compound, symmetry, method, result
ZrSn2O6, P-31m, r2SCAN, √⟨u²⟩ per Cartesian component for Zr at 0 K 0.032 angstrom; √⟨u²⟩ per Cartesian component for Sn at 0 K 0.030 angstrom; √⟨u²⟩ per Cartesian component for O at 0 K 0.053 angstrom
Ba4Mn3O7(BO3), Amm2, r²SCAN+U, √⟨u²⟩ per Cartesian component for Ba at 0 K 0.034 angstrom; √⟨u²⟩ per Cartesian component for Mn at 0 K 0.037 angstrom; √⟨u²⟩ per Cartesian component for B at 0 K 0.057 angstrom; √⟨u²⟩ per Cartesian component for O at 0 K 0.063 angstrom